Computed values

* Mg2Au3Ag3 [Immm], (010) surface, 9.6 Å film: DFT (PBEsol) (remark: doubtful) DOS near EF (about ±0.2 eV) 0.312 states/eV per atom
* scheelite-type BaWO₄, Ni substituting for W (NiW), substitution level 1/8: HISS calculated HOMO-LUMO energy gap ΔEHL 2.925 eV, total magnetic moment per cell 4 μB, highest spin moment of any atom 0.718 μB